Calculated properties

With transition-state theory on optB88-vdW//r²SCAN+rVV10, we obtain for (benzene)(1,3-cyclohexadiene)ruthenium adsorbed on a full inhibitor layer of acetic acid (bound by AcOH + OH* → C2H3O2* + H2O; 3.4 per nm²), less one molecule per cell, on amorphous SiO2 with 4.1 OH per nm² (1.45 nm² cell, gas at 10 Pa) (remark: not checked against measurements; one patch of a glass that a learned potential made; the slab has a lower form; with estimated vibrations) a log10 of the equilibrium fractional coverage by the intact molecule at 250 °C, ignoring reactions of -5.9. With transition-state theory on rev-vdW-DF2//r²SCAN+rVV10, we obtain for iodoethane adsorbed on bare Mo(110) (1.12 nm² cell, gas at 10 Pa) (remark: this method missed its lab check on desorption) a log10 of the equilibrium fractional coverage by the intact molecule at 250 °C, ignoring reactions of -0.1. Calculations on (cyclopentadienyl)trimethoxohafnium adsorbed on a full inhibitor layer of aniline (bound by aniline → C6H6N* + ½ H2; 2.0 per nm²), less one molecule per cell, on clean tungsten (110) surface (1.48 nm² supercell, gas pressure 10 Pa) with transition-state theory on optB88-vdW//r²SCAN+rVV10 (remark: not checked against measurements; with estimated vibrations) yield a log10 of the equilibrium fractional coverage by the intact molecule at 250 °C, ignoring reactions of 0.0. With transition-state theory on rev-vdW-DF2//r²SCAN+rVV10, we obtain for dicarbonyl(methylcyclopentadienyl)(nitrosyl)molybdenum adsorbed on a full inhibitor layer of acetylacetone (enol) (bound by Hacac → C5H7O2* + ½ H2; 3.4 per nm²) on clean (100)-oriented TiN surface (1.78 nm² supercell, gas pressure 10 Pa) (remark: not checked against measurements; its electronic state is in doubt; with estimated vibrations) a log10 of the equilibrium fractional coverage by the intact molecule at 250 °C, ignoring reactions of -10.5. With transition-state theory on r²SCAN+rVV10, we obtain for tetrakis(dimethylamido)hafnium adsorbed on a full inhibitor layer of (dimethylamino)trimethylsilane (bound by SiMe3(NMe2) → SiC5H14N* + ½ H2; 1.9 per nm²), less one molecule per cell, on clean ruthenium (0001) surface (1.57 nm² supercell, gas pressure 10 Pa) (remark: not checked against measurements; with estimated vibrations) a log10 of the equilibrium fractional coverage by the intact molecule at 250 °C, ignoring reactions of 0.0. Calculations on (diisopropylamino)silane adsorbed on amorphous Si3N4, surface groups: 4.3 NH2/nm² + 4.3 NH/nm² (1.16 nm² supercell, gas pressure 10 Pa) with transition-state theory on ωB97M-V//r²SCAN+rVV10 (remark: not checked against measurements; one patch of a glass that a learned potential made; the slab has a lower form) yield a log10 of the equilibrium fractional coverage by the intact molecule at 250 °C, ignoring reactions of -7.0. Calculations on (cyclopentadienyl)tris(dimethylamido)hafnium adsorbed on a full inhibitor layer of methanethiol (bound by MeSH → CH3S* + ½ H2; 6.1 per nm²), less one molecule per cell, on clean copper (111) surface (1.48 nm² supercell, gas pressure 10 Pa) with transition-state theory on optB88-vdW//r²SCAN+rVV10 (remark: not checked against measurements; with estimated vibrations) yield a log10 of the equilibrium fractional coverage by the intact molecule at 250 °C, ignoring reactions of -5.8.